DFT results

When the (102) face of CsOS2V2 (P4/mmm) (terminated by a half layer of V, with S beneath) is calculated with r²SCAN, the Δz of surface V (positive away from the slab center) is -0.60 Å. We ran r²SCAN on the (310) face of Al14Mg13 (Im-3m) (Mg-terminated, with Mg2Al2 beneath) and found that its Δz of surface Mg (positive away from the slab center) is -0.08 Å. When the (010) face of C6H3B3F9K3 (P-1) (F-terminated, with KHF beneath) is calculated with r2SCAN+rVV10, the Δz of surface F (positive away from the slab center) is -0.14 Å. We ran r2SCAN+rVV10 on the (0001) face of La3P2Te (P-3m1) (terminated by a half layer of Te, with La beneath) and found that its Δz of surface Te (positive away from the slab center) is -0.12 Å. When the (11-20) face of hexagonal antiperovskite Ba3NSb (P63/mmc) (Ba-terminated, with BaSbN beneath) is calculated with r2SCAN+rVV10, the Δz of surface Ba (positive away from the slab center) is -0.23 Å. We ran r²SCAN on the (111) face of B2 CoFe (Pm-3m) (terminated by a half layer of Fe, with Co beneath) and found that its Δz of surface Fe (positive away from the slab center) is -0.14 Å. We ran r2SCAN+U on the (101) face of CoNa4O4 (P-1) (Na-terminated, with NaO beneath) and found that its Δz of surface Na (positive away from the slab center) is -0.14 Å. We ran r²SCAN on the (20-1) face of Ba2BiIr3O12 (C2/m) (terminated by a half layer of Bi, with Ba beneath) and found that its Δz of surface Bi (positive away from the slab center) is -0.24 Å. When the (10-1) face of barium hexahydroxocuprate(II) (Ba2Cu(OH)6) (P21/c) (H-terminated, with O beneath) is calculated with r²SCAN, the Δz of surface H (positive away from the slab center) is -0.05 Å. When the (2-1-14) face of trigonal C5V6 (C5V6-terminated, with C5V6 beneath) is calculated with r²SCAN, the Δz of surface C (positive away from the slab center) is 0.08 Å. We ran r²SCAN on the (10-10) face of Ga2MgPd2Sc (P-3m1) (PdGa-terminated, with ScMg beneath) and found that its Δz of surface Ga (positive away from the slab center) is -0.03 Å and its Δz of surface Pd (positive away from the slab center) is -0.12 Å. When the (110) face of pyrochlore yttrium hafnate (terminated by a half layer of O, with a half layer of YHf, a half layer of O and YHfO3 beneath) is calculated with r²SCAN, the Δz of surface O (positive away from the slab center) is -0.16 Å. We ran r²SCAN on the (001) face of AlLa (Cmcm) (terminated by a half layer of Al, with La2Al beneath) and found that its Δz of surface Al (positive away from the slab center) is -0.29 Å. When the (110) surface of CrNbF6 (I4/mmm) (ending in half a plane of F over CrNbF4) is calculated with r2SCAN+U, the Δz of surface F (positive away from the slab center) is -0.08 Å. When the (100) face of AsGeLa4Se2 (P2/m) (terminated by a half layer of Se, with 2 La beneath) is calculated with r2SCAN+rVV10, the Δz of surface Se (positive away from the slab center) is -0.21 Å. When the (001) face of CrCsO7P2 (P21/c) (O-terminated, with O and Cs beneath) is calculated with r2SCAN+U, the Δz of surface O (positive away from the slab center) is 0.05 Å. When the (101) face of C4Ti2V3 (C2/m) (V-terminated, with Ti2VC4 beneath) is calculated with r²SCAN, the Δz of surface V (positive away from the slab center) is -0.22 Å. We ran r²SCAN on the (10-10) face of Al3Nb2Ni (P63/mmc) (Nb2Al-terminated, with 2 Al beneath) and found that its Δz of surface Nb (positive away from the slab center) is -0.27 Å and its Δz of surface Al (positive away from the slab center) is 0.09 Å. When the (010) face of GdIn2Ni (Cmcm) (Gd-terminated, with 2 In beneath) is calculated with r²SCAN, the Δz of surface Gd (positive away from the slab center) is -0.29 Å. When the (010) face of In2Mg5 (Ibam) (terminated by a half layer of Mg, with Mg and In beneath) is calculated with r²SCAN, the Δz of surface Mg (positive away from the slab center) is -0.20 Å. We ran r²SCAN on the (021) face of HLi4Si2 (Cmmm) (terminated by a half layer of Li, with Li and Si beneath) and found that its Δz of surface Li (positive away from the slab center) is -0.19 Å. We ran r²SCAN on the (0001) face of CaCuSb (P63/mmc) (terminated by a half layer of Ca, with CuSb beneath) and found that its Δz of surface Ca (positive away from the slab center) is -0.46 Å. We ran r²SCAN on the (0001) surface of Ca4ZnSn2 (R-3m) (ending in Ca over Sn) and found that its Δz of surface Ca (positive away from the slab center) is -0.10 Å. When the (110) face of O4TaV (I41md) (terminated by 2 O, with TaV beneath) is calculated with r2SCAN+U, the Δz of surface O (positive away from the slab center) is 0.06 Å.